DFT results

Task: estimate the r²SCAN result for Hf3TiC4 (R-3m).
Answer: energy of formation -1.03 eV per atom

Q: What does r2SCAN+U give for FeAl10Mo9O30 (P1)?
A: The bulk modulus is 132 GPa.

Task: estimate the r2SCAN, of the electrons alone, at long wavelengths result for Sr2HfZrO6 (P21/c).
Answer: birefringence 0.009 and refractive index 2.040

Q: What does RPBE give for a (10-1) slab of CsRh3O6 (C2/m)?
A: The adsorption energy of O by RPBE is 1.68 eV, the adsorption energy of Cl by RPBE is -0.74 eV and the adsorption energy of O less that of Cl by RPBE is 2.42 eV.

Q: What does r²SCAN give for a (100) slab of KGaSe2 (I4/mcm)?
A: The surface energy is 0.26 J/m².

Task: estimate the PBEsol result for a (10-10) slab of NiPt3Sn4 (P-3m1) (spin polarization neglected).
Answer: surface energy 1.14 J/m²

Q: What does r²SCAN give for CsLuSc2Hf2N6 (P-3m1)?
A: The energy of formation is -1.80 eV per atom.

Task: estimate the r²SCAN result for a (01-15) slab of HgZr4N3 (R-3m).
Answer: surface energy 1.65 J/m²

Task: estimate the r²SCAN result for the (100) surface of Ag13Zn2 (P-1).
Answer: surface energy 1.01 J/m²

Q: What does r²SCAN give for CuSi2P3 (Cc)?
A: The electronic permittivity by r2SCAN is 12.67.

Task: estimate the r2SCAN+rVV10 result for KTaSe2 (P63/mmc).
Answer: net moment 0.00 μB per atom

Q: What does r2SCANh give for Ca16La7BeSb8O48 (P1)?
A: The energy of formation is -2.79 eV per atom.

Task: estimate the r²SCAN result for the He interstitial in TiGe2O6 (Cc).
Answer: binding energy of one added He atom -0.36 eV, volume that one added He atom takes up 24.6 Å³ and change of the cell's net moment with one He atom added 0.00 μB

Task: estimate the r2SCAN+rVV10 result for ZrRh2SnSb2 (P-4m2).
Answer: shear modulus 40 GPa and Young's modulus 110 GPa

Task: estimate the RPBE result for a (201) slab of NiIn3 (Cm) (spin polarization neglected).
Answer: surface energy 0.55 J/m²

Q: What does r2SCAN+U give for BaBi2O4 (C2/c)?
A: The volume is 21.9 Å³ per atom.

Task: estimate the r2SCAN+rVV10 result for KAc3GeTe3 (I4132).
Answer: net moment 0.00 μB per atom

Q: What does r2SCAN+U give for NiGe(OH)6 (R-3) (remark: the magnetic order is undecided)?
A: The net moment is 0.00 μB per atom.

Task: estimate the r²SCAN result for Zn3SbTe2 (Cmc21).
Answer: density 5.60 g/cm³, energy above competing phases 106 meV/atom, cohesive energy 2.21 eV/atom and states at Fermi level 0.51 per eV per atom

Task: estimate the r2SCAN+rVV10 result for TcAs23Te24Se23Br (P1).
Answer: energy of formation -0.04 eV per atom

Q: What does HSE06 give for Mn4(OH)9F7·H2O (P1)?
A: The calculated band gap is 2.73 eV.

Q: What does r2SCAN+rVV10 give for Sr2InO3Cl (P-421m)?
A: The volume is 17.3 Å³ per atom.

Q: What does r²SCAN give for a (310) slab of D8m Mo5Si3?
A: The surface energy is 2.68 J/m².

Task: estimate the r²SCAN result for Ti3Mo2Tc2 (I4/mmm).
Answer: energy of formation -0.38 eV per atom

Task: estimate the r2SCANh result for Zn15PtTi16O48 (P1).
Answer: calculated band gap with spin-orbit coupling 2.11 eV, density 5.43 g/cm³ and energy above competing phases 36 meV/atom

Q: What does r²SCAN give for Sc6Nb3C8 (P-1)?
A: The volume is 12.9 Å³ per atom.

Task: estimate the HSE06 result for GeIrO4 (Cmmm) (remark: the magnetic order is undecided).
Answer: largest atomic moment 0.48 μB and magnetisation 0.00 T

Q: What does r²SCAN give for the (100) surface of Zn5Ga16Sn3Sb24 (P2)?
A: The surface energy is 0.56 J/m².

Task: estimate the HSE06 result for NaSnP (R3m).
Answer: calculated least direct gap 2.00 eV

Task: estimate the the study of doping limits (r2SCAN+rVV10, against HSE06's band edges) result for RbLiSe (P4/nmm).
Answer: p-type doping limit above the valence-band top -0.43 eV and n-type doping limit below the conduction-band bottom -0.04 eV

Q: What does r2SCAN+U give for a (10-2) slab of Ge3Mo2O9 (P-1) (remark: may be polar)?
A: The surface energy is 1.35 J/m².

Q: What does r2SCAN+rVV10 give for a (110) slab of ZrNb2Cl6 (P-1)?
A: The surface energy is 0.25 J/m².